PBEsol on r²SCAN geometries run on GeSi in F4̄3m, No. 216, Ge knock-on, PKA bonded to 4 Si, 144-atom supercell, T = 0 K, recoil about 3° off [100] and 52° from the direction to a bonded neighbor, impact parameter 1.8 Å with the Si atom 4.2 Å ahead, single trajectory at a PKA energy of 17.2 eV (remark: not checked against measurements) finished: total formation energy of the relaxed residual defects = 5.36 eV
PBEsol on r²SCAN geometries run on SiO2, recoiling O atom, α-quartz structure, bonded to 2 Si, 180-atom cell at 0 K, kicked along [0.1 0.09 -0.19 1], 54° from pointing at a bonded neighbour, on a line that passes 1.3 Å from the Si atom 1.0 Å ahead, one trajectory after a recoil of 15.7 eV (remark: not checked against measurements) finished: total formation energy of the relaxed residual defects = 7.57 eV
r²SCAN molecular dynamics run on Ge in Fd3̄m, No. 227, Ge knock-on, [0.69 1 -0.38] recoil in a 144-atom cell at 0 K, 4-fold Ge coordination, launched 54° from the vector to a bonded neighbour, initial line of flight passing 1.3 Å from the Ge atom 4.5 Å ahead (remark: not checked against measurements) finished: stored energy of the relaxed damage for a recoil energy of 29.7 eV = 6.25 eV
HSE06 on r²SCAN geometries run on N₄Si₃, N knock-on, β-Si₃N₄ structure, single trajectory of a PKA given 17.2 eV, initially on a threefold axis and coordinated by 3 Si, 182-atom supercell, T = 0 K, recoil direction [0.03 -0.27 0.24 1], 41° from the direction to a bonded neighbor, impact parameter 0.9 Å with the N atom 2.7 Å ahead (remark: not checked against measurements) finished: total formation energy of the relaxed residual defects = 8.44 eV
PBEsol on r²SCAN geometries run on AlN in P6₃mc, No. 186, Al knock-on, hexagonal wurtzite lattice, struck atom bound to 4 nitrogen atoms, cell of 192 atoms at 0 K, a single 51.4 eV recoil in the [-0.51 0.89 -0.38 -1] direction, 42° from heading straight for a bonded atom, initial line of flight missing the nitrogen atom 4.3 Å ahead by 0.5 Å (remark: not checked against measurements) finished: total formation energy of the relaxed residual defects = 11.07 eV
r²SCAN molecular dynamics run on Al₂O₃, Al knock-on, corundum phase, 190 atoms, 0 K, recoil atom 6-fold coordinated by O, initial velocity at ≈3° to [0001] and 46° to the vector toward a coordinating atom, along a line passing 0.1 Å from the Al atom 2.6 Å in front (remark: not checked against measurements) finished: stored energy of the relaxed damage for a recoil energy of 27.1 eV = 2.30 eV, stored energy of the relaxed damage for a recoil energy of 29.7 eV = 2.30 eV, stored energy of the relaxed damage for a recoil energy of 35.7 eV = 2.30 eV, stored energy of the relaxed damage for a recoil energy of 42.8 eV = 3.71 eV, stored energy of the relaxed damage for a recoil energy of 46.9 eV = 6.81 eV, stored energy of the relaxed damage for a recoil energy of 51.4 eV = 8.09 eV
r²SCAN molecular dynamics run on CSi in P6₃mc, No. 186, Si knock-on, 4H polytype, PKA on one of the inequivalent sites with 4 C nearest neighbors, 192-atom supercell at 0 K, recoil away from a bonded neighbor about 3° off that bond axis, 69° from the closest bond direction, 69° from the c axis, impact parameter 1.6 Å with the C atom 3.2 Å ahead (remark: not checked against measurements) finished: stored energy of the relaxed damage for a recoil energy of 24.8 eV = 14.27 eV
HSE06 on r²SCAN geometries run on MgO in Fm3̄m, No. 225, O knock-on, PKA bonded to 6 Mg, 184-atom supercell, T = 0 K, recoil about 3° off [111] and 53° from the direction to a bonded neighbor, impact parameter 0.2 Å with the Mg atom 3.6 Å ahead, single trajectory at a PKA energy of 67.5 eV (remark: not checked against measurements) finished: total formation energy of the relaxed residual defects = 9.68 eV
RPBE on r²SCAN geometries run on C in Fd3̄m, No. 227, C knock-on, 184-atom simulation box at 0 K, one trajectory at recoil energy 39.1 eV, 4 bonded C neighbours, knock-on along [-1 -0.52 -0.09] at 43° to the direction towards one of them, C atom 2.4 Å forward along the recoil axis and 0.8 Å off it (remark: not checked against measurements) finished: total formation energy of the relaxed residual defects = 11.40 eV
HSE06 on r²SCAN geometries run on HfO2, recoiling O atom, monoclinic baddeleyite structure, axes a < b < c, β = 99°, bonded to 4 Hf, 192-atom cell at 0 K, kicked about 3° off [001], 50° from pointing at a bonded neighbour, on a line that passes 0.2 Å from the O atom 2.6 Å ahead, one trajectory after a recoil of 20.6 eV (remark: not checked against measurements) finished: total formation energy of the relaxed residual defects = 5.53 eV
RPBE on r²SCAN geometries run on N₂OSi₂, O knock-on, sinoite structure, c < b < a, PKA bonded to 2 Si, 200-atom supercell, 0 K, recoil along [0.34 -0.12 -1], 70° from the direction to a bonded neighbor, impact parameter 0.9 Å with the N atom 3.4 Å ahead, single trajectory, PKA energy 10.9 eV (remark: not checked against measurements) finished: total formation energy of the relaxed residual defects = 6.38 eV